Fe₃Pb₂ in R-3m, no. 166 by PET-OMat-S (machine-learned potential) (remark: without LO-TO splitting) → highest zone-center phonon 218 cm-1
Sr₂HfZrO₆ in Pmm2, no. 25 by MACE-MPA-0 (machine-learned potential) (remark: without LO-TO splitting) → highest zone-center phonon 780 cm-1